(Ga, Sb) co-doped anatase TiO$_2$ (4 Ga_Ti + 4 Sb_Ti in 8 f.u.), most stable of the configurations tested, unstressed P2/c structure, axes as in ideal anatase with a ≤ b, single-domain constant-strain values at 0 K; LDA (remark: the same calculation in r2SCAN+rVV10 missed its lab check); orientationally averaged static dielectric constant: 10.4; static κ along the a axis: 11.3; b-axis static dielectric constant: 11.3; static permittivity parallel to the c axis: 8.69
polar orthorhombic (Pca21) HfO2 with Ta on 12.5% of the cation sites and compensating vacancies on 3.12% of the cation sites, stress-free, one quasi-random Hf27Ta4O64 cell; LDA; mean static k value at fixed strain: 22.6; static dielectric constant along the long a axis at fixed strain: 20.1; constant-strain static dielectric constant, b-axis component: 25.2; clamped static relative permittivity along the polar axis c: 22.6
Hf$_{0.5}$Zr$_{0.5}$O$_2$ (polar orthorhombic Pca2₁) doped with Sc on 6.25% of the cation sublattice and charge-balanced by vacancies on 1.56% of O sites, (001) epitaxial film, +1% biaxial strain, alloy modeled by one Hf$_{15}$Zr$_{15}$Sc$_2$O$_{63}$ SQS; r2SCAN+rVV10 (remark: not checked against measurements); mean static k value at fixed strain: 23.6; out-of-plane static relative permittivity of the film, strain-clamped: 24.9; ⟨ε$_∞$⟩: 4.85; static dielectric constant along the long a axis at fixed strain: 20.5; constant-strain static dielectric constant, b-axis component: 25.4; clamped static relative permittivity along the polar axis c: 24.9
Hf$_{0.5}$Zr$_{0.5}$O$_2$ (polar orthorhombic Pca2₁) doped with Y on 6.25% of the cation sublattice and charge-balanced by vacancies on 1.56% of O sites, (111) epitaxial film, +3% biaxial strain, alloy modeled by one Hf$_{15}$Zr$_{15}$Y$_2$O$_{63}$ SQS; LDA (remark: not checked against measurements); mean static k value at fixed strain: 29.0; out-of-plane static relative permittivity of the film, strain-clamped: 27.9; ⟨ε$_∞$⟩: 5.23; static dielectric constant along the long a axis at fixed strain: 22.1; constant-strain static dielectric constant, b-axis component: 30.1; clamped static relative permittivity along the polar axis c: 34.8
anatase-phase TiO$_2$ with 2 La substituted for Ti and 1 O atom removed in a cell of 8 formula units, lowest-energy configuration found, relaxed to zero stress, space group P1, parent anatase axes with a ≤ b, single domain at 0 K and constant strain; PBEsol (remark: the same calculation in r2SCAN+rVV10 missed its lab check; the anatase cell is probably only metastable; the anatase cell is partly reconstructed); orientationally averaged static dielectric constant: 20.1; static κ along the a axis: 27.6; b-axis static dielectric constant: 16.8; static permittivity parallel to the c axis: 15.8
monoclinic P21/c ZrO$_2$ co-doped with Y (6.25%) and Ta (6.25%) on the cation sublattice, film constrained in plane to the (001) net of the polar phase, biaxially strained by 0%, own lowest-energy orientation, alloy modeled by one Zr$_{28}$Y$_2$Ta$_2$O$_{64}$ SQS; r2SCAN+rVV10 (remark: not checked against measurements); mean static k value at fixed strain: 20.2; clamped out-of-plane static dielectric constant with the long axis normal to the film and the 2-fold axis in-plane: 16.6; ⟨ε$_∞$⟩: 4.91; minimum principal static dielectric constant (clamped, constant strain): 16.3; intermediate principal value of the clamped static dielectric tensor: 21.7; highest principal static k value at fixed strain: 22.5
monoclinic (P21/c) HfO$_2$ with La on 3.12% and Al on 3.12% of cation sites and compensating vacancies on 1.56% of O sites, relaxed lattice parameters and positions (zero stress), one Hf$_{30}$LaAlO$_{63}$ SQS, no configurational averaging; r2SCAN; mean static k value at fixed strain: 18.5; minimum principal static dielectric constant (clamped, constant strain): 15.6; intermediate principal value of the clamped static dielectric tensor: 19.5; highest principal static k value at fixed strain: 20.2
monoclinic ZrO$_2$ (P21/c), coherent with the (101) plane of the polar phase at +3% biaxial strain, in its own most stable orientation; PBEsol (remark: not checked against measurements); mean static k value at fixed strain: 21.0; static permittivity normal to the film (at fixed strain, with its long axis at about 45° to the film's normal, its twofold axis in the film's plane and the normal within its obtuse angle): 22.1; ⟨ε$_∞$⟩: 5.44; minimum principal static dielectric constant (clamped, constant strain): 17.5; intermediate principal value of the clamped static dielectric tensor: 21.5; highest principal static k value at fixed strain: 23.8
t-Hf$_{0.5}$Zr$_{0.5}$O$_2$ (P42/nmc), film constrained in plane to the (001) net of the polar phase, biaxially strained by -2%, own lowest-energy orientation, alloy modeled by one Hf$_{16}$Zr$_{16}$O$_{64}$ SQS; r2SCAN (remark: the same calculation in r2SCAN+rVV10 missed its lab check; functionals disagree widely); mean static k value at fixed strain: 73.5; out-of-plane static dielectric constant at fixed strain, with the fourfold axis along the film normal: 17.2; minimum principal static dielectric constant (clamped, constant strain): 17.2; intermediate principal value of the clamped static dielectric tensor: 82.7; highest principal static k value at fixed strain: 120.6
tetragonal (P42/nmc) ZrO2 with Ga on 3.12% of the cation sites and Nb on 3.12% of the cation sites, stress-free, one quasi-random Zr30GaNbO64 cell; r2SCAN (remark: the same calculation in r2SCAN+rVV10 missed its lab check); mean static k value at fixed strain: 58.3; minimum principal static dielectric constant (clamped, constant strain): 18.2; intermediate principal value of the clamped static dielectric tensor: 76.9; highest principal static k value at fixed strain: 79.8
polar orthorhombic (Pca21) HfO2 with Bi on 12.5% of the cation sites and compensating vacancies on 3.12% of the O sites, stress-free, one quasi-random Hf28Bi4O62 cell; HSE06; mean static k value at fixed strain: 24.1; static dielectric constant along the long a axis at fixed strain: 21.3; constant-strain static dielectric constant, b-axis component: 24.7; clamped static relative permittivity along the polar axis c: 26.4
coherent, periodic multilayer of rock-salt-type SrO and BaO with layers parallel to (110), 3 and 1 cation planes in turn, stress-free, space group Pmmm, pseudocubic axes a ≤ b, single domain at 0 K and fixed strain; LDA (remark: not checked against measurements); orientationally averaged static dielectric constant: 39.0; total (electronic + ionic) out-of-plane dielectric constant: 28.3; static κ along the a axis: 43.1; b-axis static dielectric constant: 43.1; static permittivity parallel to the c axis: 30.9
Mg-doped monoclinic HfO$_2$ (P21/c) with Mg on 6.25% of cation sites and charge-compensating vacancies on 3.12% of O sites, film constrained in plane to the (001) net of the polar phase, biaxially strained by 0%, own lowest-energy orientation, alloy modeled by one Hf$_{30}$Mg$_2$O$_{62}$ SQS; r2SCAN (remark: not checked against measurements); mean static k value at fixed strain: 16.9; clamped out-of-plane static dielectric constant with the long axis normal to the film and the 2-fold axis in-plane: 14.8; ⟨ε$_∞$⟩: 4.43; minimum principal static dielectric constant (clamped, constant strain): 14.6; intermediate principal value of the clamped static dielectric tensor: 17.8; highest principal static k value at fixed strain: 18.2
HfO$_2$ (polar orthorhombic Pca2₁) doped with Dy on 18.8% of the cation sublattice and charge-balanced by vacancies on 4.69% of O sites, relaxed lattice parameters and positions (zero stress), one Hf$_{26}$Dy$_6$O$_{61}$ SQS, no configurational averaging; r2SCAN (remark: the polar phase is strongly distorted); mean static k value at fixed strain: 24.8; static dielectric constant along the long a axis at fixed strain: 21.2; constant-strain static dielectric constant, b-axis component: 24.4; clamped static relative permittivity along the polar axis c: 28.7
t-HfO$_2$ (P42/nmc), coherent with the (101) plane of the polar phase at -2% biaxial strain, in its own most stable orientation; LDA (remark: the same calculation in r2SCAN+rVV10 missed its lab check); mean static k value at fixed strain: 41.6; strain-clamped static relative permittivity normal to the film, c axis at about 45° to the normal: 43.4; minimum principal static dielectric constant (clamped, constant strain): 17.7; intermediate principal value of the clamped static dielectric tensor: 46.3; highest principal static k value at fixed strain: 60.8
monoclinic P21/c HfO$_2$ co-doped with La (6.25%) and Ta (6.25%) on the cation sublattice, film constrained in plane to the (001) net of the polar phase, biaxially strained by +2%, own lowest-energy orientation, alloy modeled by one Hf$_{28}$La$_2$Ta$_2$O$_{64}$ SQS; r2SCAN (remark: not checked against measurements); mean static k value at fixed strain: 20.1; static permittivity normal to the film at fixed strain, with its long axis in the film's plane and its twofold axis in the film's plane: 23.3; ⟨ε$_∞$⟩: 4.59; minimum principal static dielectric constant (clamped, constant strain): 16.1; intermediate principal value of the clamped static dielectric tensor: 20.0; highest principal static k value at fixed strain: 24.2